DFT results

r2SCAN+rVV10 run on CuGaI3Br [P1] finished: Cu phonon band center = 105 cm^-1, Ga phonon band center = 174 cm^-1, I phonon band center = 86 cm^-1, Br phonon band center = 107 cm^-1
r²SCAN run on Ag2MgGeO4 [I-4] (remark: signs depend on the cell's orientation) finished: linear electrooptic coefficient r63 (electronic only) = 6.41 pm/V, linear electrooptic coefficient r41 (electronic only) = 6.72 pm/V, linear electrooptic coefficient r13 (electronic only) = -0.18 pm/V, linear electrooptic coefficient r51 (electronic only) = -0.18 pm/V